DFT results

r2SCAN gives LuAuGe (space group P63mc) an elastic stiffness C11 of 185 GPa, an elastic stiffness C12 of 111 GPa, an elastic stiffness C13 of 61.3 GPa, an elastic stiffness C33 of 147 GPa and an elastic stiffness C44 of 61.5 GPa.
r2SCAN+rVV10 predicts that Ba3Se2S (space group Immm) has an elastic stiffness C11 of 73.5 GPa, an elastic stiffness C12 of 14.5 GPa, an elastic stiffness C13 of 39.6 GPa, an elastic stiffness C22 of 98.0 GPa, an elastic stiffness C23 of 14.4 GPa and an elastic stiffness C33 of 73.5 GPa.
r2SCAN gives hexagonal CaMg2S3O12 (space group P63/m, hexagonal) an elastic stiffness C11 of 73.5 GPa, an elastic stiffness C12 of -10.4 GPa, an elastic stiffness C13 of 36.0 GPa, an elastic stiffness C33 of 146 GPa and an elastic stiffness C44 of 41.4 GPa.
r2SCAN predicts that EuRu2As2 (space group I4/mmm) has an elastic stiffness C11 of 218 GPa, an elastic stiffness C12 of 85.8 GPa, an elastic stiffness C13 of 55.5 GPa, an elastic stiffness C33 of 63.3 GPa, an elastic stiffness C44 of 42.2 GPa and an elastic stiffness C66 of 99.7 GPa.
r2SCAN gives cubic Zn2NiTi (space group F-43m, cubic) an elastic stiffness C11 of 177 GPa, an elastic stiffness C12 of 133 GPa and an elastic stiffness C44 of 97.8 GPa.
r2SCAN+rVV10 predicts that triclinic NaZn2(SO3)2(OH)·H2O (space group P-1, triclinic) has an elastic stiffness C24 of -10.7 GPa, an elastic stiffness C25 of -0.7 GPa, an elastic stiffness C26 of 1.5 GPa, an elastic stiffness C34 of -12.7 GPa, an elastic stiffness C35 of -0.4 GPa and an elastic stiffness C36 of 4.8 GPa.
r2SCAN predicts that ThCr2Si2-type Co2ScSi2 has an elastic stiffness C11 of 291 GPa, an elastic stiffness C12 of 121 GPa, an elastic stiffness C13 of 104 GPa, an elastic stiffness C33 of 305 GPa, an elastic stiffness C44 of 107 GPa and an elastic stiffness C66 of 133 GPa.
r2SCAN gives Hf(SeO3)2 (space group P21/c) an elastic stiffness C11 of 90.8 GPa, an elastic stiffness C12 of 43.7 GPa, an elastic stiffness C13 of 26.6 GPa, an elastic stiffness C22 of 98.9 GPa, an elastic stiffness C23 of 42.1 GPa and an elastic stiffness C33 of 50.3 GPa.
r2SCAN predicts that Co2CrS4 (space group Imma) has an elastic stiffness C44 of 59.4 GPa, an elastic stiffness C55 of 55.1 GPa and an elastic stiffness C66 of 44.1 GPa.
r2SCAN gives tetragonal bismuth oxysulphide (space group I4/mmm, tetragonal) (remark: elastically unstable) an elastic stiffness C11 of 177 GPa, an elastic stiffness C12 of 79.9 GPa, an elastic stiffness C13 of 45.0 GPa, an elastic stiffness C33 of 146 GPa, an elastic stiffness C44 of -8.3 GPa and an elastic stiffness C66 of 66.2 GPa.
r2SCAN predicts that hexagonal AlHfPd2 (space group P63/mmc, hexagonal) has an elastic stiffness C11 of 254 GPa, an elastic stiffness C12 of 132 GPa, an elastic stiffness C13 of 114 GPa, an elastic stiffness C33 of 268 GPa and an elastic stiffness C44 of 48.6 GPa.
r2SCAN+rVV10 predicts that Ba2Te2S5 (space group P-1) has an elastic stiffness C11 of 36.8 GPa, an elastic stiffness C12 of 22.1 GPa, an elastic stiffness C13 of 18.1 GPa, an elastic stiffness C22 of 60.3 GPa, an elastic stiffness C23 of 25.7 GPa and an elastic stiffness C33 of 52.2 GPa.
r2SCAN+rVV10 gives triclinic C12H11CuIN3S2 (space group P-1, triclinic) an elastic stiffness C45 of 1.5 GPa, an elastic stiffness C46 of -1.9 GPa and an elastic stiffness C56 of 2.0 GPa.
r2SCAN predicts that cubic RuFe4Nb (space group F-43m, cubic) has an elastic stiffness C11 of 310 GPa, an elastic stiffness C12 of 128 GPa and an elastic stiffness C44 of 98.2 GPa.
r2SCAN+U+rVV10 predicts that KMnBr3 (space group Pnma) has an elastic stiffness C44 of 14.5 GPa, an elastic stiffness C55 of 11.5 GPa and an elastic stiffness C66 of 19.1 GPa.
r2SCAN gives monoclinic AgTiO5As (space group C2/c, monoclinic) an elastic stiffness C44 of 24.1 GPa, an elastic stiffness C55 of 82.9 GPa, an elastic stiffness C66 of 35.5 GPa, an elastic stiffness C15 of 24.0 GPa, an elastic stiffness C25 of 12.0 GPa and an elastic stiffness C35 of -24.4 GPa.
r2SCAN predicts that orthorhombic V2Nb2TiB6 (space group Cmmm, orthorhombic) has an elastic stiffness C44 of 224 GPa, an elastic stiffness C55 of 262 GPa and an elastic stiffness C66 of 218 GPa.
r2SCAN gives Ti2PdAuAl2 (space group P-6m2) an elastic stiffness C11 of 272 GPa, an elastic stiffness C12 of 113 GPa, an elastic stiffness C13 of 83.7 GPa, an elastic stiffness C33 of 209 GPa and an elastic stiffness C44 of 46.2 GPa.
r2SCAN gives cubic Sr4NaB3N6 (space group Im-3m, cubic) an elastic stiffness C11 of 160 GPa, an elastic stiffness C12 of 38.9 GPa and an elastic stiffness C44 of 35.5 GPa.
r2SCAN gives tetragonal CrAl6Ca4O16 (space group I-4, tetragonal) an elastic stiffness C16 of -1.1 GPa.
r2SCAN gives orthorhombic Ni2MgY2 (space group Cmmm, orthorhombic) an elastic stiffness C11 of 95.7 GPa, an elastic stiffness C12 of 52.2 GPa, an elastic stiffness C13 of 60.6 GPa, an elastic stiffness C22 of 87.2 GPa, an elastic stiffness C23 of 44.2 GPa and an elastic stiffness C33 of 97.2 GPa.
r2SCAN predicts that tetragonal Sn2Ni9V (space group P4/mmm, tetragonal) has an elastic stiffness C11 of 292 GPa, an elastic stiffness C12 of 154 GPa, an elastic stiffness C13 of 158 GPa, an elastic stiffness C33 of 283 GPa, an elastic stiffness C44 of 112 GPa and an elastic stiffness C66 of 117 GPa.
r2SCAN gives orthorhombic Ag3LaSr (space group Cmcm, orthorhombic) an elastic stiffness C44 of 17.2 GPa, an elastic stiffness C55 of 21.0 GPa and an elastic stiffness C66 of 16.7 GPa.
r2SCAN+U predicts that MnIn2SnO6 (space group R3) has an elastic stiffness C11 of 287 GPa, an elastic stiffness C12 of 150 GPa, an elastic stiffness C13 of 110 GPa, an elastic stiffness C33 of 220 GPa, an elastic stiffness C44 of 59.8 GPa and an elastic stiffness C14 of 10.6 GPa.
r2SCAN gives monoclinic Li6PS5I (space group Cc, monoclinic) an elastic stiffness C44 of 15.0 GPa, an elastic stiffness C55 of 14.3 GPa, an elastic stiffness C66 of 14.0 GPa, an elastic stiffness C15 of 0.7 GPa, an elastic stiffness C25 of 0.4 GPa and an elastic stiffness C35 of 0.6 GPa.
r2SCAN gives tetragonal Au3Pd4Fe (space group P4/mmm, tetragonal) an elastic stiffness C11 of 205 GPa, an elastic stiffness C12 of 135 GPa, an elastic stiffness C13 of 163 GPa, an elastic stiffness C33 of 192 GPa, an elastic stiffness C44 of 74.4 GPa and an elastic stiffness C66 of 42.5 GPa.
r2SCAN gives Sr2PtAuAl4 (space group Amm2) an elastic stiffness C44 of 26.6 GPa, an elastic stiffness C55 of 30.6 GPa and an elastic stiffness C66 of 63.7 GPa.
r2SCAN+U predicts that monoclinic V3CrO8 (space group Cm, monoclinic) has an elastic stiffness C44 of 56.5 GPa, an elastic stiffness C55 of 59.0 GPa, an elastic stiffness C66 of 56.4 GPa, an elastic stiffness C15 of 2.4 GPa, an elastic stiffness C25 of -1.6 GPa and an elastic stiffness C35 of 9.8 GPa.
r2SCAN+U gives triclinic Mn5TiP6O24 (space group P1, triclinic) an elastic stiffness C45 of 0.0 GPa, an elastic stiffness C46 of -10.5 GPa and an elastic stiffness C56 of -0.1 GPa.
r2SCAN predicts that cubic GaRh7 (space group Fm-3m, cubic) has an elastic stiffness C11 of 387 GPa, an elastic stiffness C12 of 201 GPa and an elastic stiffness C44 of 170 GPa.
r2SCAN+U predicts that triclinic Fe3Cr2TiP6O24 (space group P1, triclinic) has an elastic stiffness C45 of -4.7 GPa, an elastic stiffness C46 of 0.6 GPa and an elastic stiffness C56 of 7.0 GPa.
r2SCAN gives monoclinic AgSnO5P (space group C2/c, monoclinic) an elastic stiffness C11 of 135 GPa, an elastic stiffness C12 of 80.7 GPa, an elastic stiffness C13 of 62.5 GPa, an elastic stiffness C22 of 276 GPa, an elastic stiffness C23 of 94.6 GPa and an elastic stiffness C33 of 193 GPa.